DFT results

When CoNiGe in P3m1 is calculated with vdW-DF, the electronic DOS in a window of about ±0.2 eV centered on the Fermi energy is 0.777 states/eV per atom, the spin polarization near the Fermi level is -12.03 % and the largest local magnetic moment (spin contribution) is 0.188 μ_B.
We ran vdW-DF-C09 on MoNbS2Se2 in P3m1 (in the unit cell of MoReS2Se2) and found that its electronic DOS in a window of about ±0.2 eV centered on the Fermi energy is 0.490 states/eV per atom.
We ran PBEsol+D3(BJ) on InSbTe3 in R3m (+2% uniaxial strain along [11-20]) (remark: doubtful) and found that its electronic DOS in a window of about ±0.2 eV centered on the Fermi energy is 0.166 states/eV per atom.
We ran revPBE on rock-salt TiN in Fm-3m and found that its electronic DOS in a window of about ±0.2 eV centered on the Fermi energy is 0.434 states/eV per atom and its avg. Fermi velocity v_F is 6.916 10⁵ m/s.